crystal, space group, case, method, remark, result, observed
ZrTiTe4, -, "nanosheet, ε_biax = +1.2% in plane", r2SCAN+D3(BJ)-ATM, -, strain energy 2.641 meV per atom; average in-plane stress (tensile positive) 0.778 N/m, -
η2-AlCu, C2/m, -, r²SCAN, doubtful: it includes the strain energy of another functional's geometry, E_form -0.2 eV/atom, formation enthalpy -9.8 kcal/mol (298 K)